crystal  space group  theory  volume [Å^3/atom]
MgSnHg$_{2}$S$_{4}$  I$\bar{4}$2m  PBEsol  26.3
NiAuIn  F$\bar{4}$3m  PET-OMat-S (machine-learned potential)  18.7